DFT results

Formula; Space group; Case; Method; Remark; Result
barium copper nitride Ba2CuN2; I4/mmm; neutral interstitial B atom (B(i)), supercell size: 25 atoms; DFT (PBEsol); -; N(E) within ~0.4 eV of E_F 0.377 states/eV per atom
Cd5Zn2STe6; P1; neutral Cd vacancy (site 4 of 5), 28-atom cell, from the pure elements; AM05; doubtful: it includes the strain energy of another functional's geometry; defect formation enthalpy ΔH_f 2.3 eV
Mg2ZrAgAuGa2; P2/m; -; DFT (PBEsol); -; average volume per atom 19 Å³/atom
spinel Ni2GeO4; -; Au dopant on a Ge site (AuGe), sublattice concentration 1/4; LDA+U; doubtful; "net μ_spin per cell 13 μB; maximum site-projected spin moment 1.695 μB"
yttrium ruthenium gallium carbide YRu2Ga2C; P4/mmm; neutral Y antisite on the Ru site (YRu), supercell size: 24 atoms; HSE06 hybrid DFT; -; N(E) within ~0.4 eV of E_F 0.343 states/eV per atom
manganese cobalt sulfide Mn2CoS6; C2/m; -; r²SCAN+rVV10; -; average volume per atom 17 Å³/atom
nickel aluminum germanide NiAlGe; F-43m; (110) face, 9.9 Å thick film; HSE06 hybrid DFT; -; computed bandgap 0.0 eV
lanthanum niobium oxide LaNbO4; I41/a; Ga dopant on a Nb site (GaNb), sublattice concentration 1/8; MACE-MPA-0 (machine-learned potential); -; substitution energy 5.6 eV